Sc6Ir5In (#71) / r2SCAN / resistivity times mean free path along worst axis 46.3 ×10⁻¹⁶ Ω m²
SrAuZn3 (I4mm) / r2SCAN / resistivity times mean free path along worst axis 20.0 ×10⁻¹⁶ Ω m²
ScFeNiGe2 (#119) / r2SCAN / resistivity times mean free path along worst axis 33.0 ×10⁻¹⁶ Ω m²
SrMgGaAl2 (Imm2) / r2SCAN / resistivity times mean free path along worst axis 41.0 ×10⁻¹⁶ Ω m²
SrPtAl2 (#63) / r2SCAN / resistivity times mean free path along worst axis 22.9 ×10⁻¹⁶ Ω m²
ScFe3Ge2 (#194) / r2SCAN / resistivity times mean free path along worst axis 13.6 ×10⁻¹⁶ Ω m² / spin polarisation of current 57 %
Ca2ZnSi3 (#44) / r2SCAN / resistivity times mean free path along worst axis 25.4 ×10⁻¹⁶ Ω m²
PdAg3 (#59) / r2SCAN / resistivity times mean free path along worst axis 11.9 ×10⁻¹⁶ Ω m²
BaGe (#63) / r2SCAN / resistivity times mean free path along worst axis 239 ×10⁻¹⁶ Ω m²
Ce2Rh3Ge5 (#72) / r2SCAN / resistivity times mean free path along worst axis 42.2 ×10⁻¹⁶ Ω m² / spin polarisation of current 2 %
YZnIn6 (P4/mmm) / r2SCAN / resistivity times mean free path along worst axis 12.4 ×10⁻¹⁶ Ω m²
BaNi2In (#166) / r2SCAN / resistivity times mean free path along worst axis 59.0 ×10⁻¹⁶ Ω m²
SrAu3Ga (P63/mmc) / r2SCAN / resistivity times mean free path along worst axis 20.8 ×10⁻¹⁶ Ω m²
CaZn4 (#139) / r2SCAN / resistivity times mean free path along worst axis 10.6 ×10⁻¹⁶ Ω m²
LiNi3Si (Cmcm) / r2SCAN / resistivity times mean free path along worst axis 12.6 ×10⁻¹⁶ Ω m²
PdAl6 (Cmcm) / r2SCAN / resistivity times mean free path along worst axis 14.4 ×10⁻¹⁶ Ω m²
Mo2Rh6Pt (Fmmm) / r2SCAN / resistivity times mean free path along worst axis 12.4 ×10⁻¹⁶ Ω m²
BaMgPdGe2 (I-4m2) / r2SCAN / resistivity times mean free path along worst axis 18.1 ×10⁻¹⁶ Ω m²
RuPd4 (#87) / r2SCAN / resistivity times mean free path along worst axis 12.1 ×10⁻¹⁶ Ω m²
Ca5Sn2 (#66) / r2SCAN / resistivity times mean free path along worst axis 366 ×10⁻¹⁶ Ω m²
Ba2NiRuGa6 (#166) / r2SCAN / resistivity times mean free path along worst axis 65.4 ×10⁻¹⁶ Ω m²
ScSn2 (#141) / r2SCAN / resistivity times mean free path along worst axis 36.6 ×10⁻¹⁶ Ω m²
Zr3NiRh2Ga3 (#189) / r2SCAN / resistivity times mean free path along worst axis 54.8 ×10⁻¹⁶ Ω m²
NdCdTl (P63/mmc) / r2SCAN / resistivity times mean free path along worst axis 23.9 ×10⁻¹⁶ Ω m² / spin polarisation of current -21 %
EuOsRhSi2 (#119) / r2SCAN / resistivity times mean free path along worst axis 17.9 ×10⁻¹⁶ Ω m² / spin polarisation of current -21 %
Sr2PtGe2 (C2/m) / r2SCAN / resistivity times mean free path along worst axis 146 ×10⁻¹⁶ Ω m²
Ba2SrZn6 (#191) / r2SCAN / resistivity times mean free path along worst axis 18.4 ×10⁻¹⁶ Ω m²
Y3CoIn3Ge2 (P-62m) / r2SCAN / resistivity times mean free path along worst axis 39.4 ×10⁻¹⁶ Ω m²
La2MgAl3 (#166) / r2SCAN / resistivity times mean free path along worst axis 22.2 ×10⁻¹⁶ Ω m²
Y2CoRhB2N2 (#115) / r2SCAN / resistivity times mean free path along worst axis 37.2 ×10⁻¹⁶ Ω m² / spin polarisation of current 4 %
Ca2TaPt3Si4 (P-4m2) / r2SCAN / resistivity times mean free path along worst axis 90.9 ×10⁻¹⁶ Ω m²
TiTa5Mo6 (Immm) / r2SCAN / resistivity times mean free path along worst axis 7.99 ×10⁻¹⁶ Ω m²